DFT results

When Sc8O3N5 (space group R-3m) is calculated with DFT-r2SCAN, the unscreened plasma frequency is 5.46 eV, the rms Fermi velocity ⟨v_F²⟩^(1/2) is 7.67 ×10⁵ m/s, the ρλ is 12.8 ×10⁻¹⁶ Ω m², the minimum unscreened plasma frequency is 5.30 eV, the Drude plasma energy (maximum over directions) is 5.54 eV and the ρλ product along the best axis is 12.6 ×10⁻¹⁶ Ω m².